DFT results

Crystal  Method  Calculated band-gap energy [eV]
spinel WNa2O4  HSE06  6.76